First-principles data

When substitutional yttrium on the indium site in monoclinic ordered In0.125Al0.875N (space group Cm) (ordered phase of the alloy) is calculated with HSE06, the distance between Y and its nearest neighbor N in the +1 charge state is 2.12 Å and the magnitude of the Y displacement from its lattice site for defect charge +1 is 0.14 Å. When an N atom (bonded to 2 C and Hf, and to Ga of the surface) of intact adsorbed HfCp(NMe2)3 on clean amorphous InGaZnO4 (θ = 0.86 nm⁻²) is calculated with HSE06 ΔSCF on r2SCAN+rVV10 geometries (remark: not checked against measurements; one small patch, and a learned potential made the glass), the nitrogen 1s binding energy relative to that of N bonded to 2 C and one Hf in cyclopentadienyl tris(dimethylamino)hafnium vapour is 1.31 eV. When the reaction Si-H + H2S → Si-SH + H2 of one molecule with one Si-H bond in hydrogenated amorphous SiCN with 39 atomic percent hydrogen (simulated as Si36N22C28H54) (at one 1.49 Å bond picked as typical, with the attacked Si bonded to H at 1.49, N at 1.73, N at 1.78 and C at 1.95 Å, and the leaving H to 1 Si) is calculated with r2SCAN on r2SCAN+rVV10 geometries (remark: barely checked against measurements; the glass is a bond-switching model; probably about 0.2 eV too low, to judge by coupled cluster on molecules), the ΔE‡ (relative to the separated gas molecule and glass) is 2.10 eV and the ΔE‡ relative to the molecule's lowest minimum beside the bond is 2.29 eV. We ran ωB97M-V//r2SCAN+rVV10 on amorphous Si3N4 with 4.3 NH2 and 4.3 NH per nm², with adsorbed SiH3(NiPr2) (molecular adsorption, coverage 0.86 nm⁻²) (remark: not checked against measurements; one small patch, and a learned potential made the glass; the surface is metastable, as it has a lower form) and found that its E_ad (negative values indicate attraction to the surface) is -0.78 eV. We ran PBEsol with a finer k-mesh on r2SCAN+rVV10 geometries on a Pca21 ZrO2(001) capacitor with LaO-terminated LaNiO3(001) electrodes under short-circuit boundary conditions (8 cation planes thick, cubic perovskite LaNiO3 strained to fit the film, abrupt single-domain model, polarization counted from cubic fluorite) (remark: the same calculation in HSE06 missed its lab check; the electrode is strained by up to 5.7%; an electrode reconstructed) and found that its electron SBH at the interface on the tail side of the polarization vector is 2.46 eV, its Schottky barrier for electrons Φ_Bn (P toward the contact) is 2.18 eV, its p-type Schottky barrier with polarisation pointing away from the interface is 1.34 eV and its p-type SBH (polarization into the interface) is 1.62 eV. When the reaction HCOO* → HCO* + O* on Mo(111) is calculated with RPBE//rev-vdW-DF2, the energy barrier for the surface reaction from the adsorbed initial state is 0.83 eV. When a Si dangling bond (backed by three O) near the interface of SiO2 on Si0.5Ge0.5(001) strained to Si (3.2 Å into the amorphous SiO2 from interface 2) is calculated with HSE06 (remark: one site in one model), the spin-only total magnetic moment of the supercell, charge state +1 is 0.00 μB, the shortest interatomic distance from the Si atom to a bonded neighbour, O, charge state +1 is 1.548 Å and the intrinsic atomic orbital charge, Si atom, q = +1 is 1.93 e. We ran r2SCAN-D4//ωB97X-D3(BJ) on the gas-phase ion-pair formation e⁻ + MoCl4Br → MoCl4⁺ + Br⁻ + e⁻ (remark: not checked against measurements) and found that its thermodynamic energy threshold E_thr at 0 K is 6.79 eV. We ran transition-state theory with Eckart tunneling on PW6B95-D3(BJ)//ωB97X-D3(BJ) on the gas-phase ligand exchange Ru(EtCp)2 + AlCl3 → Ru(EtCp)Cl + Al(EtCp)Cl2 (remark: not checked against measurements; in ωB97M-V at 300 °C it's limited by the products' separation, so only an upper bound) and found that its log10 of the bimolecular rate constant in cm³/(molecule·s) at 100 °C (high-pressure limit) is -39.0, its log10 of the bimolecular rate constant in cm³/(molecule·s) at 200 °C (high-pressure limit) is -32.3, its log10 of the bimolecular rate constant in cm³/(molecule·s) at 300 °C (high-pressure limit) is -27.9 and its log10 of the bimolecular rate constant in cm³/(molecule·s) at 400 °C (high-pressure limit) is -24.8. We ran r2SCAN-D4//ωB97X-D3(BJ) on the gas-phase dissociative ionization e⁻ + ZnCl(O2CH) → Zn(O2CH) + Cl⁺ + 2 e⁻ (remark: not checked against measurements) and found that its thermodynamic energy threshold E_thr at 0 K is 17.38 eV. When substitutional zinc on the carbon site in 4H-SiC (space group P63mc) (4H, hexagonal C site, charge state -1, 1 unpaired electron, defect concentration 1×10²⁰ cm⁻³, free-carrier scattering neglected) is calculated with r2SCAN + T-matrix and Boltzmann transport (remark: this method missed its lab check on dopants that give free carriers; the defect's scattering is probably a little low; leaves out scattering by the defect's spin or reorientation; rough, as its electronic state depends on the k-points), the phonon thermal conductivity normal to the c-axis at room temperature is 118 W/m·K and the κ_ph(300 K) along c is 119 W/m·K. We ran rev-vdW-DF2 on CH3C(CH3)(O)NC(CH3)N on the (111) surface of copper and found that its shortest N–Cu bond length between adsorbate and surface is 1.95 Å, its shortest O–Cu bond length between adsorbate and surface is 2.02 Å, its longest C–C bond in the adsorbed species is 1.53 Å, its longest C-N bond length in the adsorbate is 1.48 Å and its C-O bond length of the adsorbed species is 1.43 Å. When the reaction AsH3(g) + H* → AsH2* + H2(g) (exchange with a surface group; the two bonds swap partners) at a surface Si atom on Si(001)-(2×1):H (periodic surface cell, 2.36 nm²) is calculated with transition-state theory on ωB97M-V//r2SCAN+rVV10 with a CCSD(T) cluster correction (remark: not checked against measurements), the log10(rate/s⁻¹) per free site from the gas at 1 Torr, 400 °C is -13.3, the log10(rate/s⁻¹) per free site from the gas at 1 Torr, 600 °C is -9.5, the log10(rate/s⁻¹) per free site from the gas at 1 Torr, 800 °C is -7.1, the log10(rate/s⁻¹) per free site from the gas at 1 Torr, 1000 °C is -5.4, the log10 of the rate coefficient in s⁻¹ for crossing the barrier out of the adsorbed state at 400 °C is -5.5 and the log10 of the rate coefficient in s⁻¹ for crossing the barrier out of the adsorbed state at 600 °C is -1.4. When the reaction CH3CH2CH2C* → CH3CH2CHC* + H* on Al/Ir-terminated IrAl(110) is calculated with rev-vdW-DF2, the stretched C-H bond length in the TS geometry (bond breaking) is 1.47 Å, the imaginary frequency of the transition state (magnitude, rigid slab) is 536 cm-1, the transition-state net Bader charge of the adsorbate is -0.82 e and the ZPE correction to the forward barrier is -0.13 eV. When the reaction [C2H3O2]* + Ta(NMe2)5 → NMe2* + [C2H3O2]Ta(NMe2)4 (Ta(NMe2)5 = pentakis(dimethylamido)tantalum) at a full inhibitor layer of acetic acid (bound by AcOH + OH* → C2H3O2* + H2O; 3.4 per nm²) on amorphous SiO2 with 4.1 OH per nm² (1.45 nm² cell, gas at 10 Pa) is calculated with transition-state theory on rev-vdW-DF2//r2SCAN+rVV10 (remark: not checked against measurements; from a constrained structure, not a true saddle; one patch of a glass that a learned potential made; the slab has a lower form; with estimated vibrations), the log10(k/s⁻¹) from the adsorbed state at 250 °C is -8.9. We ran ωB97M-V//PBE0-D3(BJ) on the gas-phase reaction Nb((CH3)3CN)(N(CH3)2)3 → NbH((CH3)3CN)(N(CH3)2)2 + CH3NCH2 (remark: not checked against measurements) and found that its reaction enthalpy Δ_rH at T = 298 K is 173.5 kJ/mol. We ran rev-vdW-DF2 on solid C9H27ClSi4 (SMILES C[Si](C)(C)[Si](Cl)([Si](C)(C)C)[Si](C)(C)C) (molecular crystal, space group Pa-3, 8 formula units per primitive cell) and found that its ⟨Si–Cl⟩ is 2.159 Å, its ⟨Si–C⟩ is 1.888 Å, its mean Si-Si bond length is 2.365 Å, its intermolecular d_min(H···H) is 2.28 Å, its shortest non-bonded C...H distance between molecules is 2.91 Å and its shortest non-bonded Cl...H distance between molecules is 2.99 Å. We ran r2SCAN+rVV10 on the removal of one surface atom as NH3(g) on AlN(0001) surface precovered with 3/4 ML NH2 and 1/4 ML NH3 atop Al, with 1.0 HF per nm² then adsorbed (1.00 nm^2 surface supercell) (remark: not checked against measurements; an upper bound; the polar slab has an unscreened field) and found that its minimum removal energy over the sites sampled, any ligands coming from the surface is 0.36 eV. When a t-HfO2 (110) slab in vacuum (P42/nmc, 6 cation layers) (clean surfaces, (1×2) surface unit cell, relaxed under symmetry constraints, indices of the 3.6 × 3.6 × 5.2 Å bulk cell) is calculated with LDA on r2SCAN+rVV10 geometries (remark: not checked against measurements; keeps its phase only while its symmetry is held), the E_surf (mean of both faces) is 2.09 J/m^2, the relative energy with the bulk monoclinic (P21/c) phase set to zero is 679.9 meV per cation and the absolute difference in E_vac between the top and bottom surfaces is 0.00 eV. We ran r2SCAN-D4//ωB97X-D3(BJ) on the gas-phase dissociative ionization e⁻ + Al(C5Me5)Me2 → AlMe2 + C5Me5⁺ + 2 e⁻ (remark: not checked against measurements) and found that its thermodynamic energy threshold E_thr at 0 K is 9.63 eV. When the aqueous cleavage of the Si-F bond of Si(OSiH3)(OH)2-F (a cluster model of fluorinated SiO2) by water (3 additional explicit water molecules, pure water, associative mechanism) is calculated with PBE0-D3(BJ)/SMD//B3LYP-D4 (remark: this method missed its lab check; the change with temperature is unreliable), the decadic logarithm of the Eyring–Polanyi rate per bond in s⁻¹ at 80 °C in neat water is 1.0 and the decadic logarithm of the Eyring–Polanyi rate per bond in s⁻¹ at 160 °C in neat water is 1.5. When the reaction [S]* + Mo(CO)6 → [S]Mo(CO)5* + CO at a full inhibitor layer of benzenethiol (bound by PhSH → C6H5* + S* + ½ H2; 2.0 per nm²) on bare W(110) (1.48 nm² cell, gas at 10 Pa) is calculated with transition-state theory on r2SCAN+rVV10 (remark: not checked against measurements; from a constrained structure, not a true saddle; with estimated vibrations), the log10 of the net turnover frequency in s⁻¹ at 150 °C, neglecting competing reactions is 1.8, the log10 of the net turnover frequency in s⁻¹ at 250 °C, neglecting competing reactions is -0.4 and the log10 of the net turnover frequency in s⁻¹ at 350 °C, neglecting competing reactions is -0.2. We ran ωB97X-D3(BJ) on gaseous Hf(MeCp)2Me(OMe)⁻ (doublet, anion of: methoxo(methyl)bis(methylcyclopentadienyl)hafnium) (remark: more diffuse functions might bind the anion more; the ion is at best metastable) and found that its charge on the Hf atom from Hirshfeld population analysis (HPA) is 0.48 e, its Hirshfeld charge on each methylcyclopentadienyl ligand is -0.39 e, its sum of Hirshfeld atomic charges over the CH3 ligand is -0.35 e, its Hirshfeld charge on the methoxy ligand is -0.36 e, its unpaired spin population on hafnium from Hirshfeld analysis is 0.46 and its lowest Hirshfeld spin population on one methylcyclopentadienyl ligand is 0.22. We ran PBE0-D3(BJ)//ωB97X-D3(BJ) on gaseous Ni(EtCp)⁻ (triplet, anion of: (ethylcyclopentadienyl)nickel) (remark: the singlet is spin-contaminated, so the true gap is probably about twice this; a ground state's spin is unsure) and found that its ΔE(triplet → singlet) excluding zero-point energy is 0.13 eV. We ran DD-RSH-CAM on interstitial Cu in MgAl2O4 spinel (space group Fd-3m) (remark: a lower state may be missing; this method missed its lab check on levels) and found that its photoluminescence linewidth at room temperature for recombination of a valence-band hole with the defect in charge state +1 is 0.86 eV. We ran ωB97M-V/SMD//B3LYP-D4 on the first transition state in the aqueous cleavage of the Si-N bond of Si(OH)3-NHSiF3 (a cluster model of silicon nitride) by HF with H3O⁺ (3 further explicit waters, etchant at 1 mol/L, its parts already together, associative path; at this point: Si-F forms and H transfer) and found that its bond order (Wiberg) of the Si–N linkage to the departing fragment is 0.71, its intrinsic atomic orbital partial charge on the central silicon atom is 1.89 e, its IAO charge q(N) of the leaving atom is -1.22 e and its Wiberg index of the developing Si···F bond is 0.20. We ran BEEF-vdW on rescaled rev-vdW-DF2 geometries on N in place of one Ti atom 0.2 Å below the TiN(100) surface (N relaxes off the site) (remark: the same calculation in rev-vdW-DF2 missed its lab check on pure metals; metastable, as the impurity lies over 1 eV lower away from the site) and found that its energy change on replacing one titanium atom with nitrogen drawn from gaseous NH3 less 3/2 H2, the removed atom going to solid titanium is 6.50 eV. When the C11b MoSi2(110) homojunction with an interfacial chlorine coverage of 7.1 atoms/nm² (bottom-up layer sequence, 0° between close-packed rows) is calculated with PBEsol + Landauer transport (remark: the same calculation in r2SCAN missed its lab check on sharp joins of pure metals; an idealized interface; sensitive to the cell, as the crystal has few channels), the specific resistance is 17.2 fΩ m², the mean probability of electron backscattering at the interface is 67.6 % and the area-normalized Landauer conductance is 0.03933 ×10¹⁵ S/m². We ran r2SCAN on the fcc Cu/fcc Rh (110) interface (listed bottom to top, common cell with 9:8 surface unit cells, peak strain 0.1%, successive crystals' close-packed directions rotated 19°) (remark: an idealized interface) and found that its Bader charge per area on the lower Cu (positive = electron loss) is 1.4 e/nm² and its σ_Bader(Rh, top) is -1.4 e/nm². We ran B3LYP-D4/C-PCM with no outer waters on aqueous [In(C3H2O4)(OH)(H2O)3] (octahedral, singlet, ligand bound by 2 carboxyl O; ligand, in any protonation state: malonate) and found that its highest ν_harm is 3813 cm-1. We ran ωB97M-V//ωB97X-D3(BJ) on the gas-phase dissociation GaCl(NEt2)⁻ → GaCl + NEt2⁻ (remark: not checked against measurements) and found that its dissociation energy at 0 K is 2.46 eV. We ran HSE06 ΔSCF on a Si atom (bonded to 5 O at 1.65 to 1.83 Å; 1.8 Å from the defect's centre; 4.7 Å into the amorphous SiO2 from the interface) at an O dangling bond (backed by one Si) (charge -1; 5.8 Å into the amorphous SiO2 from the interface) in a stack of SiO2 on Si(110) (remark: atoms' shifts narrowly missed their lab check; one small model of the interface; atoms move off their sites; the frozen core made Si's shifts 12% too large in test molecules) and found that its ΔBE (Si 2p, same atom, with defect minus without) is -1.08 eV.